Relaxed structures from a DFT study of Ge on As's site at the As core of the 90° Shockley partial in BAs (F-43m)

They can include metastable forms and reference structures, such as a clean host or a free molecule. Learned potentials proposed many of the starting structures, and made any amorphous part.

The defect in the dipole's cell (As287B288Ge, charge -1), relaxed in r2SCAN:
576
Lattice="16.5858 -16.6472 0.0114 18.557 16.6472 -0.0169 0 0 13.5337" pbc="T T T"
As 17.329 -14.205 0.023
B 19.241 -13.496 0.023
As 13.287 -11.442 0.016
As 19.154 -11.424 0.016
B 15.239 -10.738 0.018
B 21.071 -10.704 0.011
As 9.282 -8.678 0.016
As 15.205 -8.656 0.013
As 21.042 -8.65 0.008
B 17.163 -7.966 0.013
As 17.182 -5.889 0.012
As 22.989 -5.916 0.003
B 24.937 -5.263 0.027
B 7.257 -5.169 0.009
B 13.265 -5.175 0.008
B 19.145 -5.202 0.008
As 24.96 -3.215 0.023
As 7.19 -3.078 0.002
As 13.344 -3.088 0.009
As 19.232 -3.126 0.009
B 3.214 -2.429 0.024
B 15.359 -2.415 0.009
As 15.577 -0.34 0.022
B 17.562 0.35 0.003
B 0.987 0.354 0.033
As 17.795 2.423 0.009
As 29.996 2.375 0.016
As 6.492 2.488 0.005
As 12.064 2.553 0.023
B 25.819 3.014 0.034
B 19.785 3.117 0.005
B 31.936 3.127 0.01
B 14.001 3.177 0.009
As 25.848 5.132 0.015
As 14.076 5.227 0.009
As 19.89 5.192 0.006
B 27.839 5.846 0.004
B 16.02 5.903 0.005
B 21.873 5.876 0.008
As 10.251 7.977 -0.007
As 16.052 7.963 0.006
As 21.905 7.962 0.006
B 12.19 8.638 0.014
B 17.993 8.66 0.002
B 23.875 8.655 0.01
As 12.181 10.678 0.03
As 17.975 10.731 0.001
As 23.859 10.752 0.003
B 14.103 11.374 -0.005
B 19.913 11.433 0.001
As 19.837 13.509 0.001
B 15.94 14.179 -0.007
B 26.902 -2.584 0.106
As 2.989 -0.338 0.065
B 6.742 0.394 0.077
B 11.605 0.569 0.296
As 27.201 -0.586 0.402
B 9.951 0.564 0.991
As 29.481 -0.555 1.542
As 9.328 2.54 1.525
B 10.282 -5.123 1.649
As 10.305 -3.005 1.589
B 7.364 5.967 1.643
As 14.408 -14.215 1.71
B 16.334 -13.501 1.713
As 16.238 -11.429 1.708
As 22.041 -11.398 1.693
B 12.256 -10.782 1.707
B 18.174 -10.731 1.706
As 12.237 -8.671 1.699
As 18.139 -8.659 1.703
As 23.933 -8.65 1.678
B 8.291 -7.962 1.709
B 14.213 -7.969 1.706
B 20.081 -7.962 1.701
B 25.876 -8.006 1.698
As 25.874 -5.98 1.707
As 14.231 -5.874 1.706
As 20.098 -5.898 1.7
As 8.291 -5.837 1.696
B 16.215 -5.194 1.705
B 22.047 -5.218 1.696
As 22.115 -3.15 1.695
As 4.243 -3.103 1.717
As 16.298 -3.113 1.708
B 29.7 -2.581 1.696
B 24.068 -2.489 1.711
B 6.199 -2.365 1.729
B 12.389 -2.353 1.682
B 18.288 -2.427 1.699
As 18.484 -0.353 1.693
As 24.23 -0.402 1.682
B 20.485 0.338 1.662
B 33.232 0.346 1.685
B 14.697 0.365 1.725
As 14.901 2.441 1.703
As 20.746 2.41 1.69
As 3.641 2.454 1.707
B 28.869 2.981 1.704
B 16.864 3.125 1.701
B 22.783 3.084 1.691
B 5.518 3.194 1.688
B 11.178 3.306 1.684
As 28.828 5.119 1.695
As 16.965 5.197 1.698
As 22.857 5.171 1.699
As 11.204 5.309 1.692
B 24.859 5.835 1.716
B 13.142 5.936 1.698
B 18.927 5.891 1.697
As 13.158 7.972 1.704
As 18.965 7.967 1.696
As 24.878 7.955 1.702
B 15.089 8.657 1.697
B 20.924 8.663 1.695
As 15.072 10.712 1.697
As 20.909 10.746 1.694
B 16.993 11.419 1.693
B 22.863 11.457 1.695
As 16.919 13.486 1.686
B 18.829 14.2 1.69
As 18.617 16.291 1.698
B 27.804 -5.32 1.754
As 27.796 -3.292 1.795
As 12.731 -0.283 1.767
B 3.964 0.375 1.768
As 26.736 2.312 1.774
As 6.033 -0.266 1.867
B 26.19 0.282 1.938
As 9.847 -0.237 3.027
B 8.35 3.277 3.248
B 9.406 -2.298 3.29
As 32.277 -0.383 3.344
B 23.307 0.301 3.347
B 30.236 0.307 3.315
As 8.331 5.299 3.313
As 17.333 -14.204 3.404
B 19.242 -13.491 3.406
As 13.282 -11.449 3.397
As 19.153 -11.426 3.398
B 15.237 -10.744 3.397
B 21.073 -10.721 3.391
As 9.28 -8.682 3.398
As 15.204 -8.661 3.395
As 21.039 -8.665 3.39
B 11.25 -7.952 3.386
B 17.163 -7.969 3.394
B 22.971 -7.981 3.377
As 17.183 -5.893 3.393
As 22.974 -5.942 3.386
As 11.258 -5.833 3.369
B 24.916 -5.317 3.392
B 13.254 -5.159 3.398
B 19.144 -5.203 3.391
B 7.309 -5.109 3.397
As 24.928 -3.298 3.395
As 30.639 -3.208 3.406
As 13.312 -3.063 3.407
As 19.226 -3.131 3.389
As 7.298 -2.972 3.392
B 3.197 -2.433 3.4
B 15.343 -2.408 3.404
B 21.19 -2.446 3.385
As 21.352 -0.37 3.37
As 2.971 -0.341 3.415
As 15.555 -0.334 3.44
B 0.995 0.356 3.391
B 11.79 0.395 3.442
B 17.565 0.351 3.408
As 17.799 2.424 3.393
As 23.714 2.364 3.413
As 29.965 2.382 3.376
As 12.027 2.481 3.372
As 6.469 2.557 3.394
B 13.976 3.142 3.391
B 19.792 3.115 3.385
B 31.925 3.116 3.378
As 25.843 5.127 3.433
As 14.064 5.208 3.388
As 19.894 5.194 3.386
B 27.839 5.839 3.395
B 16.012 5.89 3.388
B 21.879 5.882 3.388
B 10.251 5.968 3.377
As 10.252 7.991 3.389
As 16.047 7.955 3.387
As 21.913 7.973 3.386
B 12.195 8.638 3.401
B 17.989 8.655 3.387
B 23.89 8.674 3.389
As 12.188 10.67 3.42
As 17.971 10.726 3.384
As 23.887 10.786 3.384
B 14.101 11.384 3.395
B 19.907 11.428 3.384
As 19.828 13.502 3.38
B 15.938 14.18 3.377
B 26.826 -2.595 3.505
B 25.813 3.007 3.476
B 6.924 0.561 3.693
As 26.513 -0.591 3.808
B 8.57 0.556 4.401
As 24.223 -0.563 4.93
As 9.189 2.521 4.926
As 10.293 -3.005 5.04
B 33.221 0.345 5.048
B 7.371 5.955 5.03
As 14.393 -14.218 5.089
B 16.326 -13.507 5.094
As 16.233 -11.433 5.092
As 22.038 -11.389 5.091
B 12.281 -10.75 5.088
B 18.17 -10.736 5.09
As 12.252 -8.654 5.079
As 18.134 -8.665 5.087
As 23.937 -8.652 5.065
B 8.289 -7.966 5.09
B 14.222 -7.96 5.085
B 20.075 -7.972 5.082
B 25.874 -7.987 5.088
As 25.873 -5.956 5.097
As 14.239 -5.873 5.083
As 20.088 -5.911 5.083
As 8.29 -5.844 5.085
B 27.809 -5.305 5.123
B 16.221 -5.194 5.085
B 22.033 -5.242 5.078
B 10.275 -5.125 5.066
As 22.084 -3.192 5.079
As 4.223 -3.122 5.085
As 16.307 -3.117 5.086
B 24.025 -2.578 5.075
B 29.66 -2.506 5.087
B 6.158 -2.369 5.082
B 18.295 -2.426 5.083
B 12.34 -2.348 5.12
As 18.495 -0.352 5.091
As 29.479 -0.412 5.055
B 20.475 0.345 5.071
B 3.845 0.371 5.12
B 14.578 0.371 5.144
As 14.885 2.44 5.091
As 20.732 2.416 5.083
As 3.637 2.46 5.088
B 16.859 3.121 5.082
B 22.752 3.098 5.084
B 28.953 3.085 5.096
B 5.521 3.214 5.091
B 11.129 3.176 5.059
As 11.176 5.234 5.063
As 16.963 5.196 5.081
As 22.847 5.181 5.084
As 28.878 5.173 5.083
B 13.121 5.9 5.081
B 18.927 5.887 5.079
B 24.846 5.858 5.1
As 13.147 7.949 5.087
As 18.964 7.963 5.078
As 24.872 7.965 5.086
B 15.085 8.638 5.079
B 20.921 8.659 5.078
As 15.073 10.693 5.078
As 20.904 10.74 5.074
B 16.992 11.416 5.075
B 22.856 11.444 5.074
As 16.923 13.489 5.07
B 18.836 14.2 5.072
As 18.63 16.292 5.061
As 27.796 -3.274 5.159
As 5.798 -0.287 5.173
As 12.498 -0.259 5.241
As 26.985 2.346 5.164
B 27.528 0.302 5.325
As 8.676 -0.267 6.405
B 9.136 -2.328 6.664
As 21.432 -0.379 6.73
As 32.355 -0.376 6.749
B 23.489 0.301 6.701
B 30.412 0.303 6.718
As 23.754 2.372 6.746
B 8.347 3.256 6.66
As 8.322 5.283 6.716
As 17.328 -14.205 6.79
B 19.241 -13.496 6.79
As 13.287 -11.442 6.783
As 19.154 -11.424 6.783
B 15.239 -10.738 6.785
B 21.071 -10.704 6.778
As 9.282 -8.678 6.783
As 15.204 -8.656 6.78
As 21.042 -8.65 6.775
B 11.256 -7.962 6.768
B 17.163 -7.966 6.78
B 22.979 -7.963 6.76
As 11.272 -5.855 6.75
As 17.182 -5.89 6.779
As 22.989 -5.915 6.771
B 24.935 -5.258 6.787
B 7.257 -5.169 6.776
B 13.265 -5.175 6.775
B 19.145 -5.203 6.776
As 24.965 -3.206 6.802
As 30.641 -3.224 6.762
As 7.191 -3.078 6.769
As 13.344 -3.088 6.776
As 19.228 -3.128 6.777
B 3.214 -2.429 6.79
B 15.358 -2.415 6.776
B 21.2 -2.449 6.769
As 2.989 -0.339 6.832
As 15.574 -0.34 6.789
B 0.986 0.354 6.799
B 6.743 0.393 6.844
B 17.557 0.35 6.77
As 17.793 2.423 6.775
As 29.996 2.375 6.784
As 6.492 2.488 6.772
As 12.064 2.553 6.79
B 25.824 3.015 6.802
B 19.783 3.117 6.774
B 31.937 3.127 6.777
B 14.001 3.177 6.776
As 25.848 5.133 6.782
As 14.076 5.227 6.776
As 19.889 5.193 6.773
B 27.839 5.846 6.772
B 10.25 5.946 6.751
B 16.02 5.903 6.772
B 21.871 5.88 6.774
As 10.252 7.975 6.759
As 16.052 7.963 6.773
As 21.904 7.964 6.772
B 12.191 8.637 6.78
B 17.993 8.66 6.769
B 23.874 8.656 6.777
As 12.182 10.675 6.798
As 17.975 10.731 6.768
As 23.859 10.752 6.77
B 14.104 11.374 6.762
B 19.913 11.433 6.768
As 19.837 13.509 6.768
B 15.941 14.179 6.759
B 26.91 -2.582 6.875
B 11.605 0.569 7.063
As 27.21 -0.585 7.178
B 9.952 0.564 7.758
As 29.486 -0.556 8.314
As 9.328 2.54 8.292
As 23.933 -8.65 8.445
B 10.282 -5.123 8.415
As 10.305 -3.005 8.356
B 12.389 -2.353 8.449
B 20.478 0.339 8.435
B 7.364 5.967 8.409
As 14.408 -14.214 8.478
B 16.334 -13.501 8.48
As 16.238 -11.428 8.475
As 22.041 -11.398 8.46
B 12.256 -10.782 8.474
B 18.174 -10.731 8.473
As 12.237 -8.671 8.466
As 18.139 -8.659 8.47
B 8.291 -7.962 8.476
B 14.213 -7.968 8.473
B 20.081 -7.962 8.468
B 25.876 -8.005 8.46
As 25.874 -5.978 8.472
As 14.231 -5.874 8.473
As 20.098 -5.897 8.468
As 8.291 -5.837 8.463
B 27.805 -5.32 8.519
B 16.214 -5.194 8.472
B 22.047 -5.217 8.464
As 4.243 -3.103 8.484
As 16.298 -3.114 8.475
As 22.117 -3.149 8.468
B 29.702 -2.583 8.462
B 24.069 -2.488 8.487
B 6.199 -2.365 8.496
B 18.287 -2.427 8.468
As 18.481 -0.353 8.456
As 24.236 -0.399 8.452
As 12.731 -0.283 8.535
B 33.23 0.346 8.452
B 3.964 0.375 8.535
B 14.697 0.365 8.493
As 26.736 2.31 8.542
As 14.901 2.441 8.47
As 20.746 2.41 8.457
As 3.641 2.454 8.474
B 28.867 2.981 8.471
B 16.864 3.125 8.469
B 22.782 3.085 8.458
B 5.518 3.194 8.454
B 11.178 3.306 8.451
As 28.828 5.119 8.462
As 16.965 5.197 8.465
As 22.856 5.172 8.46
As 11.204 5.309 8.46
B 24.859 5.835 8.483
B 13.142 5.936 8.465
B 18.927 5.891 8.464
As 13.158 7.972 8.472
As 18.965 7.967 8.463
As 24.878 7.955 8.469
B 15.089 8.657 8.464
B 20.923 8.663 8.463
As 15.072 10.712 8.464
As 20.909 10.746 8.461
B 16.993 11.419 8.459
B 22.863 11.457 8.462
As 16.918 13.486 8.454
B 18.829 14.2 8.457
As 18.616 16.291 8.465
As 27.798 -3.292 8.57
As 6.033 -0.266 8.634
B 26.198 0.279 8.71
As 9.847 -0.237 9.794
B 8.35 3.278 10.015
B 22.97 -7.981 10.143
As 11.258 -5.833 10.136
B 9.406 -2.298 10.057
As 21.363 -0.363 10.133
As 32.277 -0.383 10.112
B 23.304 0.316 10.101
B 30.238 0.308 10.084
As 29.965 2.383 10.143
As 12.027 2.481 10.139
B 31.924 3.117 10.145
As 8.331 5.299 10.08
B 10.251 5.97 10.143
As 19.828 13.502 10.147
B 15.937 14.181 10.144
As 17.333 -14.204 10.171
B 19.242 -13.491 10.173
As 13.282 -11.449 10.164
As 19.153 -11.426 10.165
B 15.237 -10.743 10.164
B 21.072 -10.721 10.158
As 9.28 -8.682 10.165
As 15.204 -8.661 10.162
As 21.039 -8.665 10.157
B 11.25 -7.952 10.153
B 17.163 -7.969 10.161
As 17.183 -5.893 10.16
As 22.974 -5.942 10.154
B 24.916 -5.317 10.152
B 13.254 -5.159 10.165
B 19.144 -5.202 10.159
B 7.309 -5.109 10.164
As 24.931 -3.3 10.172
As 30.639 -3.208 10.175
As 13.312 -3.063 10.174
As 19.23 -3.129 10.158
As 7.298 -2.972 10.159
B 3.196 -2.433 10.167
B 15.343 -2.408 10.171
B 21.193 -2.442 10.157
As 2.971 -0.341 10.182
As 15.557 -0.334 10.207
B 0.994 0.356 10.158
B 11.79 0.395 10.209
B 17.568 0.351 10.176
As 17.801 2.424 10.16
As 23.709 2.36 10.173
As 6.469 2.557 10.161
B 25.806 3.005 10.241
B 13.976 3.142 10.158
B 19.793 3.115 10.153
As 25.842 5.125 10.2
As 14.064 5.208 10.156
As 19.895 5.194 10.153
B 27.838 5.838 10.162
B 16.012 5.89 10.155
B 21.88 5.879 10.154
As 10.251 7.993 10.155
As 16.047 7.955 10.154
As 21.914 7.971 10.152
B 12.194 8.639 10.168
B 17.989 8.655 10.154
B 23.89 8.674 10.156
As 12.187 10.671 10.187
As 17.971 10.726 10.151
As 23.887 10.785 10.15
B 14.101 11.384 10.162
B 19.907 11.428 10.151
B 26.825 -2.587 10.266
B 6.924 0.562 10.46
As 26.466 -0.588 10.594
B 8.569 0.556 11.168
Ge 24.196 -0.57 11.698
As 9.189 2.522 11.693
As 12.253 -8.654 11.846
As 23.937 -8.651 11.832
B 20.072 -7.974 11.849
As 20.087 -5.915 11.85
B 22.025 -5.244 11.844
B 10.275 -5.125 11.833
As 22.095 -3.197 11.846
As 10.293 -3.005 11.807
B 24.025 -2.589 11.843
B 6.158 -2.369 11.849
B 18.296 -2.426 11.85
As 29.479 -0.409 11.824
B 20.482 0.343 11.838
B 33.222 0.345 11.815
B 16.86 3.121 11.849
B 11.128 3.177 11.826
As 11.176 5.236 11.83
As 16.963 5.195 11.848
As 28.878 5.173 11.849
B 13.121 5.901 11.848
B 18.928 5.887 11.846
B 7.371 5.956 11.797
As 18.964 7.963 11.844
B 15.084 8.638 11.846
B 20.922 8.657 11.845
As 15.073 10.693 11.844
As 20.905 10.739 11.841
B 16.991 11.417 11.842
B 22.856 11.444 11.841
As 16.922 13.49 11.838
B 18.836 14.2 11.839
As 18.63 16.292 11.828
As 14.393 -14.218 11.857
B 16.326 -13.508 11.861
As 16.233 -11.434 11.858
As 22.039 -11.389 11.858
B 12.28 -10.749 11.855
B 18.169 -10.737 11.857
As 18.133 -8.667 11.854
B 8.288 -7.966 11.857
B 14.222 -7.96 11.852
B 25.874 -7.985 11.855
As 25.872 -5.954 11.863
As 14.24 -5.872 11.85
As 8.29 -5.844 11.852
B 27.807 -5.301 11.89
B 16.221 -5.193 11.852
As 27.793 -3.268 11.92
As 4.223 -3.122 11.851
As 16.309 -3.116 11.853
B 29.659 -2.504 11.854
B 12.34 -2.348 11.887
As 18.502 -0.351 11.858
As 5.798 -0.287 11.939
B 3.845 0.371 11.887
B 14.58 0.371 11.912
As 26.984 2.342 11.928
As 14.886 2.44 11.858
As 20.736 2.415 11.85
As 3.637 2.46 11.855
B 22.755 3.096 11.851
B 28.949 3.085 11.862
B 5.521 3.214 11.857
As 22.848 5.178 11.851
B 24.846 5.857 11.867
As 13.146 7.95 11.855
As 24.872 7.964 11.852
As 12.499 -0.259 12.008
B 27.533 0.301 12.075
As 8.675 -0.267 13.172
B 9.136 -2.328 13.431
B 8.347 3.257 13.427
B 11.256 -7.962 13.535
B 22.978 -7.963 13.527
As 11.272 -5.855 13.517
As 30.64 -3.224 13.528
B 21.203 -2.446 13.531
As 21.449 -0.372 13.5
As 32.356 -0.376 13.518
B 23.505 0.308 13.464
B 30.415 0.304 13.484
As 23.751 2.37 13.52
As 8.322 5.284 13.483
B 10.25 5.947 13.519
